Calculated properties

We ran DFT-HSE06 on monoclinic CoFeBrCl4 [C2/m, #12] and found that its calculated monolayer energy gap is 2.31 eV.
When the (110) monoclinic Cu2GaSe2S surface [Cc, #9] (half a layer of Se termination above Cu) is calculated with DFT-r2SCAN, the average surface energy is 0.56 J/m2 and the azimuthally averaged mean surface stress (tensile > 0) is 0.0 N/m.
We ran DFT-HSE06 on a Se–vacancy defect pair (Se_As–V_As) in zinc blende GaAs (remark: Se_As–v_As can rearrange into a lower defect) and found that its defect magnetic moment μ in the q = +2 state is 0 μB.
We ran r2SCAN+rVV10 with HSE06 band edges on a F substitutional on S (F_S) in monoclinic Ag3SbSe2S2 [C2, #5] (at the chemical potential limit most favorable to the defect) (remark: further charges may be stable) and found that its ΔEf(q = +1) with the Fermi energy at the VBM is 0.57 eV and its ΔEf(q = -1) with the Fermi energy at the VBM is 1.72 eV.
We ran DFT-HSE06 on diffusion of Si-site Se via Si vacancies in diamond-cubic Si (net charge 0, unpaired electrons: 2) (remark: If the spin changes on the way, to 0 unpaired electrons, the barrier in r2SCAN could be as low as 2.00 eV; If the spin changes on the way, to 0 unpaired electrons, the barrier in HSE06 could be as low as 2.01 eV; this method missed its lab check) and found that its activation energy for 3D migration is 2.23 eV.
We ran DFT-r2SCAN on the neutral N vacancy (V_N) in NiAs-type MoN [P63/mmc, #194] (N-rich growth conditions) (remark: Another defect let the crystal relax to a form that is 27 meV per atom lower, so the crystal is unstable at 0 K, and these numbers are for the undistorted form) and found that its change in total magnetization is 0.0 μB.
When the O vacancy (V_O) in hexagonal ScAlCO [P63mc, #186] is calculated with r2SCAN with HSE06 band edges (remark: further charges may be stable), the 0–0 transition energy for electron capture starting from charge state +1 is 1.43 eV, the relaxation energy for electron capture in charge state +1 is 0.50 eV, the mean phonon energy of the q → q − 1 electron-capture transition with q = +1 is 54 meV, the lower bound on the electron–phonon coupling strength (Huang–Rhys S) for electron capture at defect charge +1 is 9.3, the classical electron capture barrier for charge state +1 is 0.43 eV and the vertical emission energy for radiative electron capture by the +1 state is 0.93 eV.
When the (100) delta′-SrSiO3 surface (O termination above O and Si, from the bulk band edges) is calculated with DFT-r2SCAN, the IP is 7.28 eV.
When interstitial H in Cu3PS4 [Pmn21] (in the growth that favours it most) is calculated with r2SCAN with HSE06 band edges, the defect formation energy at mid-gap is 1.87 eV.
When interstitial H in AgMg2GaS4 [I-42m] is calculated with r2SCAN with HSE06 band edges, the emission FWHM at 300 K for hole capture in charge state -1 is 0.55 eV.
We ran DFT-HSE06 on Al on Hf's site next to interstitial Li in monoclinic HfO2 [P21/c] (remark: some electrons of Al_Hf–Li_i(-1) may be the host's own; shallow levels aren't counted) and found that its lowest stable charge state is -1 e.
When the Ga vacancy (V_Ga) in triclinic Ag2CdZn3Ga2S8 [P1, #1] (1a site at x = 0.49, y = 0.34, z = 1.0, growth conditions giving the lowest defect formation energy) is calculated with r2SCAN with HSE06 band edges, the defect formation energy at mid-gap is 2.29 eV.
We ran DFT-r2SCAN on a random alloy of Ga0.875V0.125N [P63mc] and found that its alloy formation energy relative to the end members is 66.5 meV/atom, its interaction parameter Ω is 1.217 eV per shared site, its density is 5.89 g/cc and its departure of the cell volume from Vegard's law (positive if larger) is 2.1 %.
When the O vacancy (V_O) in sillenite-type Bi12TiO20 (8c site (0.4, 0.4, 0.4)) is calculated with DFT-HSE06 (remark: further charges may be stable), the transition level (+2/0) above Ev is 3.24 eV and the transition level (+2/0) below Ec is 0.29 eV.
When the (01-12) rhombohedral Mg2Ni3Ga surface [R-3m, #166] (half a layer of NiGa termination above Mg) is calculated with DFT-r2SCAN, the WF is 4.11 eV.
We ran r2SCAN with HSE06 band edges on a N substitutional on O (N_O) in orthorhombic Y2Mo3O12 [Pba2, #32] (4c site at fractional coordinates (0.01, 0.37, 0.43), growth optimized for forming this defect) and found that its ΔEf(q = +1) with the Fermi energy at the VBM is 2.57 eV, its ΔEf(q = 0) with the Fermi energy at the VBM is 3.51 eV and its ΔEf(q = -1) with the Fermi energy at the VBM is 5.85 eV.
We ran r2SCAN+rVV10 on monoclinic HfTe2S6 [C2/m, #12] and found that its ΔE_hull is 82 meV/atom, its cohesive energy Ec is 3.89 eV/atom, its density is 4.75 g/cc and its formation energy with SOC is -0.526 eV/atom.
We ran DFT-r2SCAN on the (001) tetragonal BeCdGe2P4 surface [I-4, #82] (half a layer of P termination above CdGe and, on the other side, half a layer of P termination above BeGe) and found that its average surface energy is 0.94 J/m2, its filled surface-state position with respect to the VB maximum is 0.17 eV, its unoccupied surface-state position below the conduction band edge is 0.59 eV and its azimuthally averaged mean surface stress (tensile > 0) is 1.2 N/m.
When a C substitutional on O (C_O) in orthorhombic LiNb3O8 [Cmcm, #63] (4c site (0, 0.79, 0.25)) is calculated with DFT-HSE06, the transition level (+4/+3) above Ev is 2.71 eV and the transition level (+4/+3) below Ec is 1.43 eV.
We ran r2SCAN with HSE06 band edges on Ti on Sr's site in Ruddlesden-Popper Sr2TiO4 [I4/mmm] (remark: further charges may be stable) and found that its unpaired electron number in the q = +2 state is 0.00 and its unpaired electron number in the q = +1 state is 1.
When C on N's site in CaMg2N2 [P-3m1] is calculated with r2SCAN with HSE06 band edges, the emission bandwidth at 300 K for electron capture by a center of charge 0 is 0.50 eV.
When the (10-10) surface of Zr6CO [R32] (ending in Zr6CO over Zr6CO) is calculated with DFT-r2SCAN, the shift of the outer O atoms toward the vacuum, relative to the slab midplane is -0.19 angstrom and the shift of the outer C atoms toward the vacuum, relative to the slab midplane is -0.31 angstrom.
When the (111) orthorhombic K2NaMnO4 surface [Fddd, #70] (O termination above K and MnO, from the bulk band edges) is calculated with r2SCAN+U, the IP is 4.84 eV.
When the (110) surface of BaLa2Cr2TiO9 [Cmmm] (ending in CrO2 over La, from the bulk band edges) is calculated with DFT-HSE06, the IP is 5.78 eV.
When the (103) tetragonal BaAu2S2 surface [I41/amd, #141] (half a layer of Au termination above S) is calculated with r2SCAN+rVV10, the shift of the outer Au atoms toward the vacuum, relative to the slab midplane is -1.11 angstrom.
When the (021) orthorhombic ScCoGa2 surface [Cmcm, #63] (Sc termination above Ga) is calculated with DFT-r2SCAN, the mean tensile surface stress (τ11 + τ22)/2 is 1.0 N/m.
When the (110) tetragonal TmMn12 surface [I-4m2, #119] (2 Mn termination above 2 Mn and 2 Mn and, on the other side, TmMn2 termination above 2 Mn) is calculated with DFT-r2SCAN, the average surface energy is 1.74 J/m2 and the azimuthally averaged mean surface stress (tensile > 0) is 0.8 N/m.
We ran r2SCAN+rVV10 on a random alloy of Cd0.857Ge0.143Te [F-43m] and found that its heat of formation is -0.39 eV/atom.
When V2Te2O7F2 [P-1] is calculated with DFT-HSE06, the calculated monolayer energy gap is 3.72 eV.
We ran r2SCAN+rVV10 with HSE06 band edges on monoclinic BiSbTe3 [P2/m, #10] and found that its p-type doping limit above the VBM is -0.31 eV and its n-type doping limit (E_CBM − EF) is 0.11 eV.
We ran r2SCAN with HSE06 band edges on the H interstitial (H_i) in orthorhombic AgBiSCl2 [Cmcm, #63] and found that its zero-phonon line for hole capture in charge state 0 is 1.45 eV, its Franck–Condon relaxation energy on hole trapping by the 0 charge state is 0.85 eV, its average phonon energy ⟨ħω⟩ for hole trapping at a defect of charge 0 is 14 meV, its lower limit of the Huang-Rhys parameter for hole capture at q = 0 is 61.7, its ΔEb (classical, nonradiative hole capture, q = 0) is 0.10 eV and its luminescence band maximum for radiative capture of a hole by the defect with charge 0 is 0.59 eV.
When cubic ordered CdTe0.25Se0.75 [P-43m, #215] is calculated with r2SCAN+rVV10, the V/N is 29.9 Å³ per atom.